[harmonic transition-state theory on optB88-vdW//rev-vdW-DF2] Ru(acac)2(CO)₂* → Ru(acac)2(CO)* + CO* on O-modified Ru(101̄5) (O coverage 5.9 nm⁻²), 1.69 nm² cell, acac: acetylacetonate (remark: the same calculation in rev-vdW-DF2 missed its lab check on clean surfaces' barriers; the layer rearranges into a higher form than its reference, and a lower one may exist; the search may have missed a lower arrangement of the layer; any barrier to entering the layer is left out; may be too fast, as any rise to the separated fragments isn't counted): log10 of the reactive uptake coefficient at 300 °C, excluding site blocking by the layer = 0.0